## calcium gallium nitride Ca5Ga2N4 (space group Cmce, #64)
HISS+SOC results
calculated energy band gap: 0.0 eV

## CaF2-type NiSi2, Ag atom occupying a Si lattice site, substituted fraction x = 1/16
DFT-HSE06 results
substitutional energy: 0.6 eV

## SrIrIn2, (001) film, about 8 Å thick
DFT (LDA) results
electron work function: 3.8 eV

## PdCu3N (space group Pm-3m), S substituting for N, 1 in 8
DFT-HSE06 results
substitutional energy: 0.6 eV